non-crystalline In–Ga–Zn oxide with [In]:[Ga]:[Zn] = 1:3:6, Zn atom (neighbours O at 1.94, 1.96, 1.97 and 2.13 Å; nearest metal Ga at 2.79 Å; 2.54 Å from the defect) at interstitial H (charge +1; as a hydroxyl; nearest metals Zn at 2.5 Å, Zn at 2.5 Å, Zn at 2.5 Å, In at 2.6 Å and Zn at 3.1 Å); LAK ΔSCF on r2SCAN geometries (remark: not checked against measurements; a learned potential made the glass; without the cell's charged background, about 0.2 eV higher per unit of positive charge); core-electron binding energy shift ΔCEBE of Zn 2p from the Zn mean in the defect-free film 0.12 eV
SiGe (F-43m) with B on 3.7% of the Ge sites (8.7×10²⁰ cm⁻³), ordered alloy, periodic array of neutral dopants, at the undoped r2SCAN lattice, no spin-orbit coupling; LAK on r2SCAN geometries (remark: the same calculation in HSE06 missed its lab check); m_opt (pristine host, rigid-band model, equal hole density) 0.342 mₑ; unscreened plasma energy of the undoped host in the rigid-band approximation at the same hole concentration 1.87 eV
CHCC adsorbed on Co/Si-terminated CoSi(100); rev-vdW-DF2 (remark: this method missed its lab check); formation energy ΔEf with respect to gaseous CH₄ and H₂ 4.67 eV
reaction [Zr(OH)₄(H₂O)₂] + C₂H₅NO₂ ⇌ [Zr(C₂H₄NO₂)(OH)₃(H₂O)] + 2 H₂O in aqueous solution, ligand, in any protonation state: glycinate; LC-ωPBE-D3(BJ)/SMD//B3LYP-D4 with no outer waters (remark: not checked against measurements, and ωB97M-V/SMD's mean absolute error on binding constants is 8.1 log units); decadic logarithm of Keq at 25 °C 7.8
amorphous SiO2 with 1.4 free OH per nm², top Si atom (originally bonded to 4 O) carrying 1 tfac (the surface has 1 H on its O atoms; tfac = trifluoroacetylacetonate), 1.45 nm² cell; r2SCAN+rVV10 (remark: one patch of a glass that a learned potential made; the site is in a strained three-membered ring; the surface is metastable, as it has a lower form); QTAIM charge of the Si atom 3.35 e; total ligand charge by Bader partitioning -0.83 e; outward displacement of the Si atom -0.31 Å; smallest bond length linking the silicon atom to the surface 1.60 Å; number of remaining Si–surface bonds 2
interstitial H in amorphous InGaZnO4 of low density (4.75 g/cm³), 168-atom sample no. 5; HISS + transition-state theory with r2SCAN prefactors (remark: a learned potential made the glass; the activation energy is too high, to judge by measurements); log10 of the defect diffusion coefficient in cm²/s for charge state +1 at 100 °C -22.3; log10 of the defect diffusion coefficient in cm²/s for charge state +1 at 200 °C -17.8; log10 of the defect diffusion coefficient in cm²/s for charge state +1 at 300 °C -14.8; log10 of the defect diffusion coefficient in cm²/s for charge state +1 at 400 °C -12.8
H-covered CoSi₂(110) surface with Co/Si termination (atomic H adlayer), 1.21 nm² cell; rev-vdW-DF2 (remark: not checked against measurements; lies above a mixture of thinner and denser layers in rev-vdW-DF2); E_f per adsorbate at 2.5 nm⁻² (average, referenced to H₂(g)) -0.27 eV
gaseous TeF2, name: tellurium difluoride; ωB97M-V//ωB97X-D3(BJ); ΔE_relax (cation, neutral geometry → cation geometry) -0.11 eV; anion relaxation energy (E_relaxed − E_neutral geometry) -1.34 eV
non-crystalline In-Ga oxide of metal composition In:Ga = 3:1, O atom (bonded to 2 In and 1 Ga; 3.04 Å from the defect) at an O vacancy (charge 0; the missing O was bonded to 2 In and 2 Ga; nearest metals Ga at 1.8 Å, In at 1.9 Å, Ga at 2.2 Å, In at 2.7 Å and Ga at 3.3 Å); LAK on r2SCAN geometries (remark: such values missed their lab check; a learned potential made the glass; it may ionize in a larger cell); oxygen-17 quadrupolar coupling C_Q 4.34 MHz
clean Co(0001), reaction [C6H5N]H* + Ru(EtCp)2 → [C6H5N]Ru(EtCp)* + EtCpH (Ru(EtCp)2 = bis(ethylcyclopentadienyl)ruthenium) at a full inhibitor layer of aniline (bound by aniline → C6H6N* + ½ H2; 2.0 per nm²), 1.47 nm² cell, gas at 10 Pa; transition-state theory on r2SCAN+rVV10 (remark: not checked against measurements; with estimated vibrations); base-10 logarithm of the Arrhenius A factor for reaction from the adsorbed precursor state in s⁻¹ at 250 °C 13.1; log10[k(250 °C)/s⁻¹] for the adsorbed precursor state reacting -10.6
gaseous CF3CHCF; ωB97M-V//ωB97X-D3(BJ) (remark: not checked against measurements); IP_ad (cation rearranges during geometry optimization) 6.84 eV
[Ca(NH₃)(H₂O)₇]2+ cation in aqueous media, square antiprismatic, singlet; B3LYP-D4/C-PCM with no outer waters; highest vibrational wavenumber in the harmonic approximation 3850 1/cm